Computed values

Calculations on gaseous AlHCl2 (name: dichlorohydridoaluminium) with ωB97X-D3(BJ) yield a Al-H distance of 1.560 Å, a Al-Cl distance (center to ligand) of 2.080 Å, a Cl-Al-Cl angle of 118 degrees and a Cl-Al-H angle of 121 degrees. With r2SCAN+rVV10, we obtain for an unsupported 10-cation-layer slab model of the brookite TiO$_2$ (100) surface (indexed on a 9.2 × 5.4 × 5.1 Å cell, bare) (remark: not checked against measurements) a mean bond length of O bound to 2 cations (at the surface) of 1.83 Å, a mean Bader charge of O bound to 2 cations (at the surface) of -1.06 e, a mean bond length of O bound to 3 cations (at the surface) of 1.95 Å and a mean Bader charge of O bound to 3 cations (at the surface) of -1.17 e.